According to GGA-PBEsol, ordered Pb2CdSe2.5Te0.5 (No. 164) (remark: doubtful: the gap is so narrow that the bands may be inverted) has a directionally averaged hole effective mass (harmonic mean) of 0.175 m_0.